| formula | space group | method | wavenumber of the lowest-lying optical phonon at the Brillouin zone centre (negative if imaginary) [cm^-1] |
|---|---|---|---|
| KBiNb2O6 | Amm2 | SevenNet-l3i5 (machine-learned potential) | -26.40 |
| NiRhCo2 | P3m1 | SevenNet-l3i5 (machine-learned potential) | 83.05 |